DFT results

Compound & Space group & Method & Remark & Formation energy [eV per atom] \\
\hline
strontium manganese iridium phosphide (SrMnIrP$_2$) & I$\bar{4}$m2, No. 119 & vdW-DF-C09 & doubtful: it includes the strain energy of another functional's geometry & -0.86 \\